Calculated properties

| crystal | symmetry | case | theory | remark | result |
|---|---|---|---|---|---|
| wurtzite beryllium monoxide | - | Va_O-Li_Be pair, ground-state configuration in each charge state | DFT (r2SCAN) | not checked against measurements | lowest principal elastic dipole moment at charge 0 (positive sign: defect expands the lattice) 4.8 eV; second-largest principal component of the elastic dipole tensor for charge state 0 (positive if the defect expands the lattice) 5.9 eV; highest principal component of the elastic dipole tensor, P_max (charge state 0, positive for expansion of the host) 6.7 eV |
| one Cd atom on free-standing graphene with a divacancy whose 4 rim atoms are replaced by N and O in turn | - | - | HSE06+rVV10 on r2SCAN+rVV10 geometries | not checked against measurements | energy barrier for passing through the monolayer from the landing site 1.19 eV |
| wurtzite GaN | P63mc | S on N's site next to Sc on Ga's site, charge +1, atom: S with 3 Ga at 2.25 to 2.26 Å and 1 Sc at 2.48 Å, part of the defect | r2SCAN ΔSCF | such values missed their lab check, which had only other elements | S 2p core-level binding energy shift relative to substitutional S on the N site in charge state +1 -0.25 eV; initial-state component of the S 2p XPS chemical shift, referenced to sulfur substituting for nitrogen in the +1 charge state -0.28 eV; final-state component of the S 2p CLS (vs. S_N with q = +1) 0.03 eV |
| N2O adsorbed at the bare (10-10) facet of AlN | - | undissociated, 1.08 molecules/nm² | RPBE-D3//r2SCAN+rVV10 | not checked against measurements | adsorption energy, negative when adsorption is favourable -1.35 eV |